{"formula": "a-In-Zn-O (cation ratio In:Zn = 1:3)", "case": "Zn atom (bonded to 4 O; 3.48 Å from the defect) at an O vacancy with one H 4.1 Å away (charge -1; as H on metal; the missing O was bonded to 1 In and 3 Zn; the metals nearest to the vacant site are In at 1.4 Å, Zn at 1.8 Å, Zn at 2.1 Å, Zn at 2.7 Å and Zn at 3.3 Å)", "xc": "r2SCAN", "remark": "not checked against measurements; a learned potential made the glass; it may ionize in a larger cell; metals trap two of the electrons, and in HSE06 such forms are almost never as stable as charge +1; without the cell's charged background, about 0.2 eV higher per unit of positive charge; with the core hole its sign may differ", "Zn 1s binding energy shift without final-state effects, relative to the Zn average in the defect-free film [eV]": 0.03, "initial-state chemical shift of the Zn 1s XPS binding energy from the same atom's defect-free value [eV]": -0.10}